Computed values

Q: What does DFT (r2SCAN) give for TaMo3(1 1 0) surface (Fm-3m, cubic) (film thickness 6.7 Å)?
A: The DOS within ~0.2 eV of EF is 1.024 states/eV per atom.

Task: estimate the DFT (PBEsol) result for Pd substituting for Si in tetragonal SiS2 (I-42d) (1 in 8).
Answer: M_tot per cell 2 μB and largest local spin magnetic moment μ_spin 0.521 μB

Task: estimate the DFT (LDA) result for In substituting for V in LaVO4 (P21/c) (1 in 4) (remark: doubtful: the run may have ended in a false, metastable or unconverged electronic or spin state).
Answer: M_tot per cell 0.000 μB and largest local spin magnetic moment μ_spin 0.000 μB

Task: estimate the PBEsol+U result for Be2Cu4SnGeS8 (C2) (remark: doubtful).
Answer: electron effective mass m* 0.23 m₀

Task: estimate the DFT (r2SCAN) result for the C_O defect (5-fold site) in KBa3Ru2O9 (P-3m1, trigonal) (1/18 substitution) (remark: not the ground state).
Answer: substitution energy 4.9 eV

Q: What does DFT (LDA) give for a (11-20) surface slab of CuCoS2 (film thickness ~12 Å, plane indexed on the ordered lattice, Cd replacing the outermost Co atoms)?
A: The work function φ is 5.0 eV.

Task: estimate the rVV10 result for In3Se4 (R-3m, rhombohedral).
Answer: DOS within ~0.4 eV of EF 0.228 states/eV per atom

Task: estimate the PET-OMat-S (machine-learned potential) result for MnAl2Ge(0 0 1) surface (Cmcm, orthorhombic) (film thickness 3.9 Å).
Answer: γ_surf 1.5 J/m²

Task: estimate the PBEsol+DMFT result for the Va_Mn[0] defect in VMnIr2 (P4/mmm, tetragonal) (calculated in a cell of 32 atoms) (remark: doubtful: the cell, or its vacuum, may be too small for this result).
Answer: largest persistent d-electron local moment in the paramagnet 2.765 μB and max. instantaneous d moment 3.143 μB

Q: What does AM05 give for LaCo2BP (I4mm, tetragonal)?
A: The DOS within ~0.4 eV of EF is 0.632 states/eV per atom.

Q: What does DFT (PBEsol) give for a neutral N vacancy (site 2 of 6) in Sc4InAlN6 (Pmm2) (48-atom cell, from the pure elements)?
A: The defect formation energy is 3.8 eV.

Task: estimate the HSEsol result for TaNi2Ge3 (P4/mmm, tetragonal).
Answer: calculated bandgap 0.0 eV